First-principles data

(101) surface of α-cristobalite SiO2 with 4.9 NH2 groups per nm², band of the rock of CH3 bonded to Si (the 2nd highest in wavenumber of 3 such; 2 modes per cell) at the reacting site after the step N-H* + SiMe3(NMe2) → N-SiMe3* + HNMe2, 1.6 nm² cell; PBEsol (remark: not checked against measurements; one of several forms of this termination; the product may have lower forms; rough, from few k-points); infrared intensity (per cell, summed over both in-plane directions): 140 km/mol
gas-phase reaction Hf(CH3O)3Cp + SiH3NHSiH3 → Hf(N(SiH3)2)(CH3O)2Cp + CH3OH, second reactant: a molecular model of an imide bridge; surface modeled: silicon nitride; transition-state theory with Eckart tunneling on ωB97M-V//ωB97X-D3(BJ) (remark: not checked against measurements); log10 of the rate constant in cm³ molecule⁻¹ s⁻¹ (100 °C, high-pressure limit): -20.9; log10 of the rate constant in cm³ molecule⁻¹ s⁻¹ (200 °C, high-pressure limit): -20.0; log10 of the rate constant in cm³ molecule⁻¹ s⁻¹ (300 °C, high-pressure limit): -19.4; log10 of the rate constant in cm³ molecule⁻¹ s⁻¹ (400 °C, high-pressure limit): -18.9